According to harmonic transition-state theory on rev-vdW-DF2, MoCl5(a) → MoCl4(a) + Cl(a) on the Mo(110) surface with a preadsorbed oxygen density of 10.7 atoms/nm² (surface cell area 1.12 nm²) (remark: this method missed its lab check on clean surfaces' barriers; it may split as it lands; a ligand has nearly left the adsorbed molecule; the layer has a lower arrangement that the search missed; the layer rearranges into a higher form than its reference, and a lower one may exist; further bonds break past the saddle) has a log10 of the backward rate constant in s⁻¹ (300 °C, per site at unit coverages) of -7.1.

At the harmonic transition-state theory on optB88-vdW//rev-vdW-DF2 level, the reaction Ti(cyclo[CCHCHCHCH])(Cp)* → Ti(Cp)* + cyclo[CCHCHCHCH]* on Si-terminated C54-TiSi2(111) (remark: the same calculation in rev-vdW-DF2 missed its lab check on barriers; the surface itself rearranges) shows a log10 of the backward rate constant in s⁻¹ (300 °C, per site at unit coverages) of 3.9.